Computed values

Zr8Sn4CN3 in No. 164 by DFT (r2SCAN) → colour CIELAB (L*) 77, colour CIELAB (a*) -2, colour CIELAB (b*) -3, colour CIELAB (C*) 3
SrMgZn11 in C2/m by DFT (r2SCAN) → colour CIELAB (L*) 90, colour CIELAB (a*) 0.00, colour CIELAB (b*) 0.00, colour CIELAB (C*) 0.00
LiZrPt in No. 63 by DFT (r2SCAN) → colour CIELAB (L*) 74, colour CIELAB (a*) 2, colour CIELAB (b*) 6, colour CIELAB (C*) 7
Ni3IrGe4 in No. 6 by DFT (r2SCAN) → colour CIELAB (L*) 77, colour CIELAB (a*) 0.00, colour CIELAB (b*) 3, colour CIELAB (C*) 3